DFT results

* InGaZnO$_{4}$ in a low-density amorphous state at 5.53 g/cm³, Zn atom (neighbours O at 1.99, 1.99 and 2.03 Å; H at 1.76 Å; nearest metal Ga at 2.89 Å; 1.76 Å from the defect) at an O vacancy holding one H (charge +1; as H on metal; the missing O was bonded to 3 In and 1 Zn; nearest metals In at 1.8 Å, In at 2.5 Å, In at 2.8 Å, In at 2.9 Å and Zn at 3.0 Å): r²SCAN (remark: such values missed their lab check; a learned potential made the glass) C_Q(⁶⁷Zn) 26.5 MHz, electric-field-gradient (EFG) asymmetry η 0.51
* F$_{2}$ adsorbed on α-cristobalite SiO$_{2}$(101) with 4.9 Si-CH$_{3}$ per nm², coverage 0.61 per nm², reacted: split into CH3F (with CH3 from the surface, unbound) and F (on Si), 1 F-F bond opened: HSE06-D3//r2SCAN+rVV10 (remark: not checked against measurements; other products may be lower) ΔE$_{ads}$, reactive, from the gas phase (exothermic < 0) -6.35 eV